Q: What does DFT-r2SCAN give for the (121) face of olivine-type Mg$_{2}$SiS$_{4}$ (top layer S, then 2 S)?
A: The γ$_{surf}$ is 0.56 J m⁻².

Q: What does DFT-r2SCAN give for the (010) surface of orthorhombic Y2W3O12 (Pbcn) (ending in 2 O over 2 O, W and 2 W)?
A: The γ$_{surf}$ is 0.64 J m⁻².

Task: estimate the DFT-r2SCAN result for the (100) face of monoclinic SnYF$_{7}$ (P2$_{1}$/c) (top layer F, then F).
Answer: γ$_{surf}$ 0.33 J m⁻²

Task: estimate the r2SCAN+rVV10 result for the (100) face of tetragonal Tl$_{6}$SCl$_{4}$ (P4/mnc) (top layer a half layer of Tl$_{2}$S, then Tl).
Answer: γ$_{surf}$ 0.32 J m⁻²